gas-phase reaction Hf(OEt)4 → HfH(OEt)3 + MeCHO / r²SCAN-D4//ωB97M-V (remark: not checked against measurements; the saddle lies below the separated products) / one-step activation enthalpy at 298 K 194.6 kJ mol⁻¹